1. solid Ru(C6H4N)(C5H5) (C6H4N has SMILES [N-]=C=C1C=CC=C1), molecular crystal, space group P212121, 4 formula units per primitive cell, hypothetical packing copied from the Fe analogue: rev-vdW-DF2 (remark: this method missed its lab check on differences between like compounds; this functional's sublimation energies depend on the pseudopotentials) electronic energy change on sublimation (no vibrational terms) 105.5 kJ/mol, heat of sublimation at 298 K 99.5 kJ/mol, static sublimation energy without molecular relaxation 106.8 kJ/mol, conformational energy change from the in-crystal to the relaxed gas-phase geometry -1.3 kJ/mol
2. amorphous Al2O3 with 7.2 OH per nm², reaction SiH3Me → SiH2Me* + H* (SiH3Me = methylsilane), 1.11 nm² cell, gas at 10 Pa: transition-state theory on HSE06-D3(BJ)//r2SCAN+rVV10 (remark: r2SCAN+rVV10 missed its lab check on sticking probabilities; includes a surface proton's move; one patch of a glass that a learned potential made; the slab has a lower form; with estimated vibrations) log k (base 10, k in s⁻¹) for the surface reaction from the adsorbed state at 250 °C 0.6
3. hydrogen interstitial in low-density a-InGaZnO4 with a density of 5.53 g cm⁻³, averaged over 5 sites with the hydroxyl O coordinated by 2 In and 1 Zn, EF at the CBM, referenced to ½H2: DFT-HSE06 (remark: a learned potential made the glass; not checked against measurements) E_f (q = +1) -0.58 eV
4. wz-AlN:Zn,Zr with 8.33% Zn and 8.33% Zr as percentages of all cation sites, (0001) epitaxial film, -3% biaxial strain, alloy modeled by one Al40Zn4Zr4N48 SQS: DFT (LDA) (remark: not checked against measurements) static dielectric constant perpendicular to c at fixed strain 8.94, c-axis static dielectric constant, strain-clamped 11.33
5. H-terminated Si(111) (one H per top Si atom) with 10.4 H per nm² additionally adsorbed, periodic surface cell, 1.15 nm² in area: r2SCAN+rVV10 (remark: a rebuilt layer, which a real surface needn't reach; from a provisional projection) ICOHP_avg before modification (unbroken backbonds to Si neighbors, lifted surface Si coordinated to 1 added H) -5.55 eV, mean ICOHP of the surviving back bonds to silicon after modification, for a lifted surface silicon atom bonded to 1 of the added hydrogen atoms -5.58 eV
6. Ru substituting for Ni at the (110) twin boundary in MnP-type NiSi, 1.47 solute atoms per nm²: LAK + Landauer transport (remark: the same calculation in r2SCAN missed its lab check on pure metals' clean boundaries; may not be converged) ΔγGB (specific resistance change from the clean GB) 0.26 fΩ m², specific resistance 1.45 fΩ m², mean probability of electron backscattering at the interface 46.5 %, ballistic Landauer conductance per unit area 0.3206 ×10¹⁵ S/m²
7. gas-phase abstraction Ru(EtCp)(dmpd) + OH → Ru(cyclo[C(CHCH3)CHCHCHCH])(dmpd) + H2O, dmpd: 2,4-dimethylpentadienyl: ωB97X-D3(BJ) Hirshfeld charge q(Ru) in the first product 0.34 e, d(O–H) of the new bond in the second product 0.96 Å, second-product Mayer bond order for the newly created O–H bond 1.00, Hirshfeld charge on O in the second product -0.33 e
8. wurtzite-type AlN with yttrium substituted on 8.33% of the cation sites, (0001) epitaxial film, -1% biaxial strain, alloy modeled by one Al44Y4N48 SQS: DFT-r2SCAN (remark: not checked against measurements) open-circuit longitudinal sound velocity along the c axis 10.27 km s⁻¹
9. HCl on fluorinated TiO2(101) (anatase) carrying 5.2 terminal F and 5.2 bridging F per square nanometre, coverage 0.86 × 10¹⁴ cm⁻², molecular state: RPBE-D3//r2SCAN+rVV10 (remark: not checked against measurements) E_slab+ads − E_slab − E_ads,free -0.19 eV
10. a-InGaZnO (In:Ga:Zn = 2:1:1), O atom (bonded to 4 In; 3.47 Å from the defect) at an O vacancy holding one H (charge -1; as H on metal; the missing O was bonded to 3 In and 1 Ga; nearest metals In at 1.8 Å, In at 2.4 Å, Ga at 2.6 Å, In at 3.5 Å and In at 3.6 Å): DFT-r2SCAN (remark: not checked against measurements; a learned potential made the glass; it may ionize in a larger cell; metals trap two of the electrons, and in HSE06 such forms are almost never as stable as charge +1; includes a lasting rearrangement of the glass; without the cell's charged background, about 0.2 eV higher per unit of positive charge; with the core hole its sign may differ) initial-state contribution to the O 1s binding energy shift from the average over O atoms in the defect-free film -0.29 eV, O 1s BE shift (initial state only, same atom, defective minus pristine) -0.23 eV
11. freestanding 1T-PtSe2 monolayer with one C adatom: DFT-HSE06 (remark: depends on the cell's size; the same atoms are lower as another defect; not checked against measurements) binding energy of the free neutral atom to the sheet (positive if bound) 3.21 eV
12. pristine Co(0001), ordered monolayer of the alcohol C8H18O (R-OH → RO* + ½ H2, R = octyl): optB88-vdW on rev-vdW-DF2 geometries (remark: this kind of calculation missed its lab check) energetically most favorable coverage on a per-molecule basis (out of 3.81, 4.76 and 5.44) 3.81 molecules/nm²
13. reaction TiCpCl3* → Ti(cyclo[CCHCHCHCH])Cl3* + H* on Si-terminated C54-TiSi2(111) precovered with 8.8 Cl per nm², slab area 1.36 × 10⁻¹⁴ cm² per cell: rev-vdW-DF2 (remark: this method missed its lab check on clean surfaces' barriers; the surface itself rearranges; the layer rearranges into a lower form than its reference; the barrier may be too high, as the path starts above the reactants' lowest state; counts from the reactant's rearranged layer; the top may be too high, as its layer is in a higher form than the reactant's; the search may have missed a lower arrangement of the layer; may include a further rebuilding of the surface) energy barrier for the surface reaction from the adsorbed initial state 2.50 eV
14. Al2O3-on-Al0.25Ga0.75N heterostructure with (0001) substrate orientation, Ga atom (bonded to 3 N at 1.97 to 2.01 Å; 1.9 Å from the defect's centre; 5.9 Å into the Al0.25Ga0.75N from the interface at the Ga face (0001) of Al0.25Ga0.75N) at an N vacancy (charge 0; spin moment 1 μB; 6.1 Å into the Al0.25Ga0.75N from the interface at the N face (000-1) of Al0.25Ga0.75N) in a stack: DFT-HSE06 (remark: one small model of the interface; the glass has partly ordered) IAO partial charge on Ga in the ground state 0.54 e
15. short-circuited W(110)/Pca2_1-Hf0.5Zr0.5O2(001)/W(110) heterostructure, thickness 8 cation layers, ordered alloy, in-plane biaxial strain +1%, bcc-W strained to the film's lattice, single domain, abrupt interfaces, cubic fluorite as the polarization reference: HSE06 band edges on the r2SCAN+rVV10 line-up (remark: this method missed its lab check) electron Schottky barrier height with polarization pointing away from the interface 2.02 eV, electron injection barrier at the electrode to which the polarization points 2.32 eV, Φp (P pointing away from the interface) 3.73 eV, p-type Schottky barrier with polarisation pointing towards the interface 3.42 eV
16. a-InGaZnO (In:Ga:Zn = 1:1:4), Ga atom (neighbours O at 1.83, 1.83 and 1.87 Å; nearest metal Zn at 2.88 Å; 1.66 Å from the defect) with the most spin in its sphere at an O vacancy (charge +1; the missing O was bonded to 1 Ga and 2 Zn; nearest metals Ga at 1.7 Å, Zn at 1.9 Å, Zn at 2.8 Å, Ga at 3.3 Å and Zn at 3.4 Å): HSE06 on r2SCAN geometries (remark: a learned potential made the glass; this form is never the stable one in HSE06) l = 0 component of the spin population in the atom's PAW augmentation sphere 0.070 electrons, p contribution to the atom's net spin in its projector augmented-wave (PAW) sphere 0.097 electrons, d-projected spin population within the atomic PAW sphere 0.012 electrons
17. a-Ga-Zn-O (cation ratio Ga:Zn = 1:5), Ga atom (bonded to 4 O; 3.93 Å from the defect) at an O vacancy holding one H (charge +1; as H on metal; the missing O was bonded to 2 Ga and 1 Zn; nearest metals Ga at 1.7 Å, Zn at 1.8 Å, Ga at 3.0 Å, Zn at 3.5 Å and Zn at 3.5 Å): LAK on r2SCAN geometries (remark: such values missed their lab check; a learned potential made the glass; includes a lasting rearrangement of the glass) nuclear quadrupole coupling constant C_Q of ⁷¹Ga 17.4 MHz
18. a-InGaZnO (In:Ga:Zn = 2:3:1), Ga atom (bonded to 4 O; 3.69 Å from the defect) at an O vacancy (charge +2; the missing O was bonded to 1 In and 2 Ga; nearest metals In at 2.2 Å, Ga at 2.2 Å, Ga at 2.3 Å, In at 3.4 Å and Zn at 3.4 Å): LAK on r2SCAN geometries (remark: such values missed their lab check; a learned potential made the glass) nuclear quadrupole coupling constant C_Q of ⁷¹Ga -26.8 MHz
19. tetragonal (P42/nmc) Hf0.5Zr0.5O2 co-doped with La on 3.12% and Gd on 3.12% of the cation sites, with compensating vacancies on 1.56% of the O sites, unstressed, disorder represented by a single Hf15Zr15LaGdO63 quasirandom cell: r2SCAN+rVV10 (remark: the tetragonal cell is distorted, and is tetragonal only on average) average volume per cation 33.89 Å³
20. the gas-phase dissociative ionization e⁻ + Ru(allyl)I(CO)2 → RuI(CO)2 + allyl⁺ + 2 e⁻: PBE0-D3(BJ)//ωB97X-D3(BJ) (remark: not checked against measurements) reaction threshold energy from thermochemistry at 0 K 10.56 eV
21. Y3Os8B6 (Fmmm, No. 69), r2SCAN-relaxed structure, a < b < c: r2SCAN + Boltzmann transport with a constant mean free path (remark: not checked against measurements) transverse orbital magnetoresistance ratio averaged over three axes for field times mean free path of 100 T nm 3.9 %, transverse orbital magnetoresistance ratio averaged over three axes for field times mean free path of 1000 T nm 80 %, longitudinal orbital MR (three-axis average, field × mean free path = 100 T nm) 1.8 %, longitudinal orbital MR (three-axis average, field × mean free path = 1000 T nm) 28 %
22. Hf-alloyed BaTiO3 perovskite with 3 Hf on the Ti sublattice per 8 formula units, one quasirandom arrangement, vanishing stress tensor, sp. gr. Cm: DFT (LDA) (remark: not checked against measurements) calculated bandgap 2.52 eV
23. BO_ads → B_ads + O_ads on RuAl(100), Al-terminated: optB88-vdW//rev-vdW-DF2 (remark: the same calculation in rev-vdW-DF2 missed its lab check) energy barrier for the surface reaction from the adsorbed initial state 1.84 eV
24. tetragonal HfO2, In dopant on a Hf site: DFT-r2SCAN shortest In–O bond length, q = -1 2.11 Å, Δr(In) from the lattice site, q = -1 0.01 Å, shortest In–O bond length, q = -3 2.48 Å, Δr(In) from the lattice site, q = -3 0.00 Å